First-principles data

[r²SCAN] TaW5Mo2 (Pbam, No. 55): Re εr at 633 nm wavelength = -1.8, imaginary part of the relative permittivity at 633 nm = 23
[r²SCAN] NbPt2Zn (P4/mmm, No. 123): Re εr at 633 nm wavelength = -1.1, imaginary part of the relative permittivity at 633 nm = 24
[r²SCAN] Sr2CuAu6Sn (C2/m, No. 12): Re εr at 633 nm wavelength = -8.7, imaginary part of the relative permittivity at 633 nm = 14
[r2SCAN+rVV10] BaAu2SbAs (P2_1/m, No. 11): Re εr at 633 nm wavelength = 3.9, imaginary part of the relative permittivity at 633 nm = 11
[r²SCAN] Y5CSe4 (I4/mmm, No. 139): Re εr at 633 nm wavelength = 4.2, imaginary part of the relative permittivity at 633 nm = 3.9
[r²SCAN] Sc4Co3Au (P4/mmm, No. 123): Re εr at 633 nm wavelength = 4.8, imaginary part of the relative permittivity at 633 nm = 13
[r²SCAN] Ta3Mo13 (Amm2): Re εr at 633 nm wavelength = -0.95, imaginary part of the relative permittivity at 633 nm = 28
[r²SCAN] Y2CuAg (Amm2, No. 38): Re εr at 633 nm wavelength = -11, imaginary part of the relative permittivity at 633 nm = 11
[r²SCAN] Nd2Mn3Cu9P7 (P-6, No. 174): Re εr at 633 nm wavelength = 10, imaginary part of the relative permittivity at 633 nm = 21
[r²SCAN] TaMnFeAl (F-43m, No. 216): Re εr at 633 nm wavelength = 4.5, imaginary part of the relative permittivity at 633 nm = 21
[r²SCAN] LiDyGe (P-62m, No. 189): Re εr at 633 nm wavelength = 12, imaginary part of the relative permittivity at 633 nm = 22
[r²SCAN] Y2NiIn3 (Pmm2, No. 25): Re εr at 633 nm wavelength = -1.8, imaginary part of the relative permittivity at 633 nm = 17